First-principles data

Calculations on Co3NiSi8 in #65 (uniaxially strained by +3% along [100]) with PBE yield a mean atomic volume of 13.1 Å3/atom.
With r²SCAN+rVV10, we obtain for SnPtS2Se2 in P3m1 a VRH shear modulus G of 25.01 GPa, a Young's modulus E in the Hill approximation of 62.43 GPa, a C11 of 153.2 GPa, a C12 of 44.59 GPa and a C13 of 19.48 GPa.
With PBEsol, we obtain for α-cristobalite silica (remark: doubtful: it includes the strain energy of another functional's geometry) a ΔE relative to P63/mmc of -39.55 meV atom⁻¹.
Calculations on WMoN2 in #187 (strained +2.4% in shear between [1-100] and [0001]) with PET-OMAD-S (machine-learned potential) yield a strain energy Es of 5.392 meV atom⁻¹ and a shearing stress (τ) of 7.161 GPa.